intermediate in the aqueous cleavage of the Sn-O bond of Sn(OH)3-OSn(OH)2CH3 (a cluster model of a tin-oxo resist) by HF, 3 further explicit waters, etchant at 1 mol/L, a path on which the metal first binds the new group; at this point: with the bond whole and a new group other than water on the metal | ωB97M-V/SMD//B3LYP-D4 | Sn-O Wiberg bond order (bond to the leaving group) 0.34 | charge of the central Sn in Knizia's intrinsic atomic orbital scheme 1.99 e | IAO partial charge of the leaving oxygen atom -0.85 e | Sn–F Wiberg index for the newly created bond 0.46
the second transition state in the aqueous cleavage of the Sn-O bond of Sn(CH3)(OH)2-OSn(OH)2CH3 (a cluster model of a tin-oxo resist) by NH3, 3 further explicit waters, etchant at 1 mol/L, a path on which the metal first binds the new group; at this point: Sn-O breaks | ωB97M-V/SMD//B3LYP-D4 | Sn-O Wiberg bond order (bond to the leaving group) 0.08 | charge of the central Sn in Knizia's intrinsic atomic orbital scheme 1.81 e | IAO partial charge of the leaving oxygen atom -0.90 e